Calculated properties

formula  space group  functional  remark  result
orthorhombic YScPdCu  Amm2  r2SCAN meta-GGA  -  number of electrons in occupied 3d states per Cu atom 9.7; copper 3d band centre (filled states only, Fermi level at zero) -3.36 eV
tetragonal Sr2ZnReO6  I4/m  r2SCAN meta-GGA  -  logarithmic volume derivative of the magnetic moment 0.08; bulk modulus under hydrostatic loading 151 GPa
monoclinic InSbSe4  P2/m  r2SCAN+rVV10  -  threshold photon energy ħω_ib for interband absorption 0.42 eV; solar absorptance α_s (opaque) 68 %; daylight transmittance of a 10 nm film 59 %; spectral width of the hyperbolic regime 0.00 eV; interband ε_2 averaged over 800–2500 nm 7.2
monoclinic Na3CrV2Se6  C2/m  r2SCAN meta-GGA  -  magnetic moment 0.58 μB per atom
alpha-K3NiO2  -  r2SCAN shifted to the HSE06 gap  -  ordinary refractive index at 589 nm 1.80; refractive index along the c axis at 589 nm 1.72
hexagonal Mg6CdIn  P-6m2  r2SCAN meta-GGA  -  calculated electronic band gap 0.00 eV
tetragonal La3ScAg4  P4/mmm  r2SCAN meta-GGA  -  magnetic moment 0.02 μB per atom
cubic V6CoGa  Pm-3  r2SCAN meta-GGA  -  zz component of the V electric-field-gradient tensor in its principal axis system 2.83 ×10²¹ V/m²; η_Q(V) 0.97; modulus of the vanadium nuclear quadrupole coupling e²Qq/h 3.55 MHz; highest pure quadrupole resonance frequency of vanadium 0.684 MHz; zz component of the Co electric-field-gradient tensor in its principal axis system 0.00 ×10²¹ V/m²; zz component of the Ga electric-field-gradient tensor in its principal axis system 0.00 ×10²¹ V/m²
Cs3NaPt2(CN)8·3H2O  C2/c  r2SCAN+rVV10  -  electron effective mass m_n* (density of states) 1.7 m_0; conduction band effective density of states N_c at room temperature 5.4e+19 per cm³; gap to the next-higher conduction band 0.00 eV; hole mass 0.95 m_0; m_dh* 5.5 m_0; hole effective density of states (Nv) at room temperature 3.2e+20 per cm³
hexagonal TiCo6As4  P-6m2  r2SCAN meta-GGA  -  magnetic moment 0.44 μB per atom
tetragonal YRuRh2C  P4/mmm  r2SCAN meta-GGA  -  ρλ along the worst axis 14.7 ×10⁻¹⁶ Ω m²
LiZnF4  P21/c  r2SCAN meta-GGA  -  average electron effective mass 3.40 m_0
orthorhombic CsFePO4·6H2O  Imm2  r2SCAN+U  -  density 2.56 g/cm³
Co4GaAl3  Pmmm  r2SCAN meta-GGA  -  intensity reflection coefficient at 450 nm 40 %; intensity reflection coefficient at 550 nm 50 %; intensity reflection coefficient at 633 nm 53 %; intensity reflection coefficient at 650 nm 53 %
Rb3Ta3O6(BO3)2  P-62m  r2SCAN meta-GGA  -  volume per atom 13.4 Å3/atom
hexagonal Hf6PtAl2  P-62m  r2SCAN meta-GGA  metallic, and in good metals electrons carry most of the heat  electronic thermal conductivity at room temperature from the Wiedemann–Franz law (PBEsol+SOC) 7.1 W m⁻¹ K⁻¹; bulk modulus divided by modulus of rigidity 1.84; P-wave velocity V_P 4.31 km/s; shear sound velocity 2.42 km/s; average acoustic velocity 2.69 km/s; θ_D 295 K; κ_min 0.69 W m⁻¹ K⁻¹
Ti8ON4  P-4m2  r2SCAN meta-GGA  -  zz component of the O electric-field-gradient tensor in its principal axis system 0.86 ×10²¹ V/m²; η_Q(O) 0.00; modulus of the oxygen nuclear quadrupole coupling e²Qq/h 0.532 MHz; highest pure quadrupole resonance frequency of oxygen 0.160 MHz
tetragonal CaPaO2N  I4/mcm  r2SCAN meta-GGA  -  calculated E_g^dir 2.18 eV; calculated band gap with SOC 1.80 eV
monoclinic Ba3Sn4P6  P21/m  r2SCAN+rVV10  -  volume per atom 28.8 Å3/atom
orthorhombic Rb2KAgO2  Pnnm  r2SCAN+rVV10 shifted to the HSE06 gap  -  RI at 589 nm (along a) 1.92; b-axis refractive index at 589 nm 1.93; refractive index along the c axis at 589 nm 1.89
monoclinic Au8Ge3Bi3  C2/m  r2SCAN meta-GGA  -  DOS(E_F) 0.41 per eV per atom
tetragonal YCoNiSi2  I-4m2  r2SCAN meta-GGA  -  magnetization 0.21 T; spin polarization at the Fermi level 13 %
cubic In7Ga  Fm-3m  r2SCAN meta-GGA  -  ε_2^inter(3 eV) 4.4; ε_2^inter(5 eV) 0.92
Ti4Mo3Ga  Pmmm  r2SCAN meta-GGA  -  calculated electronic band gap 0.00 eV